Simulation summary

1. tetragonal AgGaS₂, -1.5% biaxial strain parallel to (001): DFT (r2SCAN) static dielectric constant 9.0 [lab value: unstrained AgGaS2 (chalcopyrite, I-42d): static permittivity 8.37]
2. Cr2MoFe6Si3 in Immm: DFT (PBEsol) formation energy -0.30 eV per atom